Calculated properties

crystal  system  method  time of maximum potential energy [fs]  recoil atom displacement at peak potential energy [angstrom]  minimum As–As distance reached in the cell [angstrom]  d_min(As–Ga) reached in the cell [angstrom]  d_min(As–In) reached in the cell [angstrom]  minimum Ga–Ga distance reached in the cell [angstrom]
ordered In0.5Ga0.5As  As primary knock-on atom (PKA), CuAu-ordered zinc blende structure, bonded to 2 Ga and 2 In, 144-atom cell at 0 K, kicked along [1 -0.47 -0.69], 56° from pointing at a bonded neighbour, on a line that passes 1.2 Å from the In atom 4.8 Å ahead, one trajectory after a recoil of 13.1 eV  r2SCAN molecular dynamics  151.2  4.68  2.14  2.20  2.26  3.52